Calculated properties

r2SCAN meta-GGA run on NiLaSi2 in Cmcm, (001) face, 4.1 Å thick finished: average distance from each atom to its closest neighbor = 2.478 Å, slab thickness between the outermost nuclei = 2.320 Å, shortest interatomic distance = 2.255 Å
DFT (PBEsol) run on CdHgZn2S4 in Cm, (010) surface, 5.9 Å film finished: average distance from each atom to its closest neighbor = 2.324 Å, slab thickness between the outermost nuclei = 4.451 Å, shortest interatomic distance = 2.242 Å
DFT (PBEsol) run on iron (Fe), slab cut parallel to the (001) plane, about 14 Å thick, with cobalt in place of the outermost iron (remark: doubtful) finished: average distance from each atom to its closest neighbor = 2.406 Å, thickness t measured between outermost atomic centres = 12.56 Å, d_NN between a substituted site and the rest of the film = 2.446 Å
PBE+D3(BJ) run on cerium tritelluride (CeTe3) in Cmcm, nanosheet, N = 2 layers finished: average distance from each atom to its closest neighbor = 3.145 Å, thickness t measured between outermost atomic centres = 21.56 Å, average spacing between adjacent layers = 12.51 Å